DFT results

r2SCAN gives Al2Co (#123) an average volume per atom of 15 Å³/atom.
PBE predicts that AlIn3NSb3 (#160) (+2.4% biaxial strain in the (0001) plane, other dimensions held) has a calculated bandgap energy of 0.0 eV.
PBEsol gives GeNiPdSi (#6) a formation energy from the elements of -0.5 eV per atom.
PET-MAD-S 1.6 (machine-learned potential) predicts that Y4Sb2Te3 (P-43m) has a lowest Γ-point phonon frequency excluding acoustic modes (imaginary reported as negative) of 38.47 cm⁻¹.